DFT results

formula  symmetry  case  functional  remark  result
ZrNb7  P2/m  -1.5% biaxial strain in the (100) plane  GFN1-xTB (tight binding)  doubtful: it relaxed to a cell whose proportions differ from the given one's by over 8%  volume 20.3 Å^3/atom
Bi2RuScO6  R3  -  PBEsol  -  heat of formation -1.68 eV atom⁻¹
ordered Mg₀.₅Cd₀.₂₅Zn₀.₂₅Te  Pm  -  PBEsol  -  heat of formation -0.59 eV atom⁻¹
ordered SnS₁.₂₅Se₀.₇₅  R3m  -1.5% [11̄00] uniaxial strain  PBEsol  -  hole effective mass (harmonic mean over directions) 0.622 m0; E_strained − E_unstrained 1.208 meV/atom; σ_uniaxial (tensile > 0) -1.022 GPa